Computed values

Task: estimate the G0W0@ωB97X-D3(BJ)//ωB97X-D3(BJ) result for gaseous Se(SMe)2 (name: bis(methanethiolato)selenium) (remark: not checked against measurements).
Answer: binding energy of occupied level 9, counted from the highest, with levels of like energy grouped 20.6 eV, binding energy of occupied level 10, counted from the highest, with levels of like energy grouped 22.7 eV, binding energy of occupied level 11, counted from the highest, with levels of like energy grouped 24.3 eV and binding energy of occupied level 12, counted from the highest, with levels of like energy grouped 25.1 eV

Q: What does G0W0@ωB97X-D3(BJ)//ωB97X-D3(BJ) give for gaseous BHEt2 (name: diethylborane) (remark: not checked against measurements)?
A: The binding energy of occupied level 9, counted from the highest, with levels of like energy grouped is 20.3 eV, the binding energy of occupied level 10, counted from the highest, with levels of like energy grouped is 20.8 eV and the binding energy of occupied level 11, counted from the highest, with levels of like energy grouped is 24.1 eV.